First-principles data

Formula; System; Functional; Remark; Result
alpha-aluminium oxide; N incorporated on the O sublattice neighboring N incorporated on the O sublattice, charge -1, spin 1/2, about C1 symmetry, nucleus: Al with 5 O at 1.87 to 1.98 Å and 1 N at 1.99 Å, 4.58 Å from the atom with the most spin; PBEsol on HSE06 geometries; -; "²⁷Al C_Q -2.18 MHz; local spin population from Voronoi analysis 0.031 electrons"
aluminum nitride (AlN); As incorporated on the Al sublattice, charge +1, spin 1/2, about Cs symmetry, nucleus: Al with 4 N at 1.88 to 1.90 Å, 4.68 Å from the atom with the most spin, mean of 2 alike; HSE06; this charge is never the stable one; "²⁷Al C_Q 1.94 MHz; electric field gradient asymmetry parameter 0.17; local spin population from Voronoi analysis 0.002 electrons; PAW-sphere s spin population of the atom 0.001 electrons; PAW-sphere p spin population of the atom 0.001 electrons"